{"formula": "tetragonal ordered Hf0.5Zr0.5IrSb", "sg": "P-42m", "xc": "HSE12s+SOC", "mixing energy relative to HfIrSb and ZrIrSb in the P-42m structure [meV atom⁻¹]": -7.670}
{"formula": "HfZr3Ir4Sb4", "sg": "P-42m", "xc": "LAK", "remark": "doubtful: it includes the strain energy of another functional's geometry", "mixing energy relative to HfIrSb and ZrIrSb in the P-42m structure [meV atom⁻¹]": -17.53}